Computed values

Compound & System & Theory & Remark & Result \\
\hline
non-crystalline Ga-Zn oxide of metal composition Ga:Zn = 1:2 & O atom (bonded to 2 Ga; to 2 Ga and 1 Zn without the defect; 1.49 Å from the defect) at interstitial H (charge +1; as a hydroxyl; nearest metals Ga at 2.3 Å, Zn at 2.4 Å, Ga at 2.4 Å, Ga at 2.6 Å and Zn at 2.7 Å) & LAK on r2SCAN geometries & such values missed their lab check; a learned potential made the glass & C_Q (e²qQ/h) of ¹⁷O -3.37 MHz \\
amorphous oxide with a metal composition of In:Ga:Zn = 1:4:1 & O atom (of a hydroxyl; neighbours Ga at 2.08 Å (which has 6 O), In at 2.11 Å (5 O), In at 2.46 Å (5 O); H at 0.969 Å; 0.97 Å from the defect) at interstitial H (charge -1; as a hydroxyl; nearest metals In at 2.4 Å, Ga at 2.5 Å, Ga at 2.7 Å, In at 2.8 Å and In at 2.8 Å) & LAK on r2SCAN geometries & such values missed their lab check; a learned potential made the glass; metals trap two of the electrons, and in HSE06 such forms are almost never as stable as charge +1; includes a lasting rearrangement of the glass & C_Q (e²qQ/h) of ¹⁷O -7.19 MHz; EFG asymmetry parameter η 0.56 \\
non-crystalline In-Ga oxide of metal composition In:Ga = 1:2 & O atom (bonded to 1 In and 2 Ga; 3.29 Å from the defect) at interstitial H (charge -1; as a hydroxyl; nearest metals Ga at 2.4 Å, In at 2.8 Å, Ga at 2.9 Å, Ga at 3.1 Å and Ga at 3.4 Å) & DFT (r2SCAN) & such values missed their lab check; a learned potential made the glass; metals trap two of the electrons, and in HSE06 such forms are almost never as stable as charge +1 & C_Q (e²qQ/h) of ¹⁷O 5.23 MHz; EFG asymmetry parameter η 0.34 \\
non-crystalline In-Zn oxide of metal composition In:Zn = 2:1 & O atom (bonded to 2 In and 1 Zn; 2.75 Å from the defect) at interstitial H (charge -1; as H on metal; nearest metals Zn at 1.7 Å, In at 2.1 Å, In at 2.2 Å, In at 3.0 Å and In at 3.0 Å) & HSE06 on r2SCAN geometries & such values missed their lab check; a learned potential made the glass; usually not the lowest form at this charge & C_Q (e²qQ/h) of ¹⁷O 4.92 MHz \\
non-crystalline In-Zn oxide of metal composition In:Zn = 1:2 & O atom (bonded to 1 In and 3 Zn; 3.39 Å from the defect) at interstitial H (charge +1; as a hydroxyl; nearest metals Zn at 2.2 Å, Zn at 2.5 Å, In at 2.6 Å, In at 2.6 Å and In at 2.8 Å) & LAK on r2SCAN geometries & such values missed their lab check; a learned potential made the glass & C_Q (e²qQ/h) of ¹⁷O 1.71 MHz \\
amorphous In-Ga oxide (In:Ga = 1:5) & O atom (bonded to 3 Ga; 3.45 Å from the defect) at an O vacancy holding one H (charge -1; as H on metal; the missing O was bonded to 3 Ga; nearest metals Ga at 1.7 Å, Ga at 1.8 Å, Ga at 2.2 Å, In at 3.2 Å and Ga at 3.4 Å) & DFT (r2SCAN) & such values missed their lab check; a learned potential made the glass; metals trap two of the electrons, and in HSE06 such forms are almost never as stable as charge +1 & C_Q (e²qQ/h) of ¹⁷O 5.94 MHz; EFG asymmetry parameter η 0.45 \\
amorphous Ga-Zn oxide (Ga:Zn = 2:1) & O atom (bonded to 2 Ga and 1 Zn; 2.92 Å from the defect) at an O vacancy holding one H (charge +1; as H on metal; the missing O was bonded to 3 Ga; nearest metals Ga at 1.6 Å, Ga at 2.2 Å, Ga at 2.7 Å, Zn at 3.2 Å and Ga at 3.5 Å) & DFT (r2SCAN) & such values missed their lab check; a learned potential made the glass & C_Q (e²qQ/h) of ¹⁷O 4.96 MHz; EFG asymmetry parameter η 0.74 \\
amorphous oxide with a metal composition of In:Ga:Zn = 2:3:1 & O atom (bonded to 3 Ga; 3.52 Å from the defect) at an O vacancy (charge +2; the missing O was bonded to 2 In and 2 Ga; nearest metals Ga at 2.2 Å, In at 2.4 Å, In at 2.5 Å, Ga at 3.0 Å and Ga at 3.3 Å) & LAK on r2SCAN geometries & such values missed their lab check; a learned potential made the glass & C_Q (e²qQ/h) of ¹⁷O 5.22 MHz \\
non-crystalline In-Ga oxide of metal composition In:Ga = 1:1 & O atom (bonded to 1 In and 2 Ga; 2.39 Å from the defect) at interstitial H (charge +1; as a hydroxyl; nearest metals In at 2.5 Å, Ga at 2.5 Å, Ga at 2.7 Å, Ga at 3.1 Å and Ga at 3.1 Å) & LAK on r2SCAN geometries & such values missed their lab check; a learned potential made the glass; includes a lasting rearrangement of the glass & C_Q (e²qQ/h) of ¹⁷O 3.32 MHz \\
non-crystalline Ga-Zn oxide of metal composition Ga:Zn = 5:1 & O atom (bonded to 2 Ga and 1 Zn at 1.82 to 2.06 Å) (the higher in coupling of 2 such), quenched, defect-free, sample ID 4 & HSE06 on r2SCAN geometries & such values missed their lab check; a learned potential made the glass & C_Q (e²qQ/h) of ¹⁷O 4.68 MHz \\
amorphous Ga2O3 & O atom (bonded to 3 Ga; 3.49 Å from the defect) (the higher in coupling of 2 such) at interstitial H (charge -1; as H on metal; nearest metals Ga at 1.7 Å, Ga at 1.9 Å, Ga at 2.8 Å, Ga at 3.2 Å and Ga at 3.3 Å) & HSE06 on r2SCAN geometries & such values missed their lab check; a learned potential made the glass; usually not the lowest form at this charge & C_Q (e²qQ/h) of ¹⁷O 5.40 MHz \\
amorphous oxide with a metal composition of In:Ga:Zn = 2:1:2 & O atom (bonded to 3 In and 1 Zn; to 2 In and 2 Zn without the defect; 1.90 Å from the defect) at an O vacancy (charge +2; the missing O was bonded to 2 In and 1 Zn; nearest metals In at 1.7 Å, In at 2.4 Å, Zn at 2.8 Å, Ga at 3.1 Å and Zn at 3.5 Å) & HSE06 on r2SCAN geometries & such values missed their lab check; a learned potential made the glass; the sign means little, as η is near 1 & C_Q (e²qQ/h) of ¹⁷O -4.11 MHz \\
amorphous oxide with a metal composition of In:Ga:Zn = 3:2:1 & O atom (bonded to 3 In and 1 Ga; 2.90 Å from the defect) at interstitial H (charge -1; as H on metal; nearest metals In at 1.8 Å, Ga at 1.9 Å, Ga at 2.3 Å, In at 2.6 Å and Ga at 3.7 Å) & HSE06 on r2SCAN geometries & such values missed their lab check; a learned potential made the glass; usually not the lowest form at this charge; includes a lasting rearrangement of the glass & C_Q (e²qQ/h) of ¹⁷O 3.31 MHz \\
non-crystalline In-Zn oxide of metal composition In:Zn = 1:5 & O atom (bonded to 4 Zn; 3.38 Å from the defect) at interstitial H (charge -1; as H on metal; nearest metals Zn at 1.6 Å, Zn at 1.7 Å, Zn at 2.9 Å, Zn at 3.2 Å and Zn at 3.2 Å) & DFT (r2SCAN) & such values missed their lab check; a learned potential made the glass; usually not the lowest form at this charge; includes a lasting rearrangement of the glass & C_Q (e²qQ/h) of ¹⁷O 1.51 MHz; EFG asymmetry parameter η 0.76 \\
low-density a-InGaZnO$_{4}$ model with ρ = 5.53 g·cm⁻³ & O atom (bonded to 2 In and 2 Zn; 3.42 Å from the defect) at an O vacancy holding two H (charge 0; as two H on metals; the missing O was bonded to 3 In and 1 Ga; nearest metals Ga at 1.9 Å, In at 2.3 Å, In at 2.4 Å, In at 2.8 Å and Zn at 3.3 Å) & HSE06 on r2SCAN geometries & such values missed their lab check; a learned potential made the glass; includes a lasting rearrangement of the glass & C_Q (e²qQ/h) of ¹⁷O 2.78 MHz \\
amorphous In-Ga oxide (In:Ga = 2:1) & O atom (neighbours Ga at 1.91 Å (which has 6 O), Ga at 1.98 Å (5 O), In at 2.05 Å (5 O), In at 2.55 Å (6 O); 2.38 Å from the defect) at an O vacancy holding one H (charge -1; as H on metal; the missing O was bonded to 2 In and 1 Ga; nearest metals Ga at 1.9 Å, In at 2.1 Å, In at 2.3 Å, In at 3.2 Å and Ga at 3.3 Å) & LAK on r2SCAN geometries & such values missed their lab check; a learned potential made the glass; metals trap two of the electrons, and in HSE06 such forms are almost never as stable as charge +1 & C_Q (e²qQ/h) of ¹⁷O 4.08 MHz; EFG asymmetry parameter η 0.37 \\